Computed values

## Ir(111) bearing 3.9 terrace F per nm², etch step *IrF4 + *F → IrF5(g) (the Ir is an adatom, and takes F from the terrace), 1.02 nm² cell
r2SCAN+rVV10 results
Bader atomic charge of the reacting fluorine atom in the transition-state structure: -0.58 e

## α-quartz SiO2 (space group P3_221, #154), magnesium incorporated on the silicon sublattice complexed with nitrogen incorporated on the oxygen sublattice, charge +2, spin 1/2, about C1 symmetry, nucleus: Si with 4 O at 1.60 to 1.69 Å, 2.65 Å from the atom with the most spin
HSE06 hybrid DFT results
remark: the isotropic part lacks core polarization
isotropic part of the ²⁹Si hyperfine tensor: -80.1 MHz
anisotropic ²⁹Si hyperfine constant b (A∥ = a + 2b): -6.16 MHz